DFT results

Crystal & Space group & Case & Functional & Result \\
\hline
Sr2PdO3 & Immm & - & HSE06@PBE & computed direct band gap 2.232 eV \\
GeSi3O8 & C2 & +0.8% axial strain in the [010] direction & DFT (r2SCAN) & a-axis length 7.054 Å; lattice constant b 7.108 Å; cell parameter along the c axis 6.930 Å; D_calc 2.723 g/cm³; mean NN distance 1.626 Å; smallest first-neighbour distance of oxygen 1.611 Å \\
InGa2Al3N6 & P3m1 & - & DFT (PBE) & a-axis length 3.224 Å; cell parameter along the c axis 15.82 Å; D_calc 4.891 g/cm³; mean NN distance 1.937 Å; smallest first-neighbour distance of gallium 1.975 Å; longest Ga–neighbour distance in the first coordination sphere 1.976 Å \\
Cd2PCl & P4mm & - & DFT (LDA) & V/N 22 Å3/atom \\
Fe3CoPt4 & C2/m & -0.5% axial strain in the [001] direction & DFT (PBE) & V/N 14 Å3/atom \\
Te11Se & C2 & - & DFT (PBEsol) & smallest first-neighbour distance of tellurium 2.699 Å; longest Te–neighbour distance in the first coordination sphere 2.930 Å \\
Sb2GaPAs2 & Immm & at 2 GPa & PET-OMAD-S (machine-learned potential) & V/N 21 Å3/atom \\
Mg3ZnO4 & Cm & - & DFT (PBE) & ΔE_f -2.4 eV atom⁻¹ \\
PtSeTe & - & sheet, biaxial strain ε_∥ = +1% & DFT (r2SCAN) & density of states within about 0.2 eV of the Fermi energy 0.264 states/eV per atom \\
WMoS2Se2 & Cm & (100) biaxial strain, ε = -1.5% & PBE+D3(BJ) & V/N 18 Å3/atom \\
HfGe3O8 & Pm & - & DFT (PBEsol) & average Ge-site bond length (5 nearest neighbors) 1.853 Å \\
Cs3GaO3 & C2/m & - & MACE-MPA-0+D3(BJ) (machine-learned potential) & V/N 23 Å3/atom \\
Li2H2SeO5 & P21 & -2.4% axial strain in the [001] direction & HSE06@PBE & computed direct band gap 6.259 eV \\
cadmium(II) bromide & - & sheet, biaxial strain ε_∥ = -0.75% & DFT (PBE) & min. optical phonon freq. at Γ (imag. as negative) 68.20 cm^-1 \\
ScInN2 & P-3m1 & -1.2% axial strain in the [0001] direction & DFT (PBE) & computed band gap 0.8 eV \\
InAlSb2 & P-4m2 & +2.4% axial strain in the [001] direction & PBE+D4 & V/N 32 Å3/atom \\